Computed values

Q: What does rVV10 give for Pt₂ZnAl₂ in P-3m1, No. 164 (P = 8 GPa)?
A: The V/N is 16 Å^3/atom.

Task: estimate the EAM (force field) result for CoNi3Pt4 in I4/mmm.
Answer: V/N 13 Å^3/atom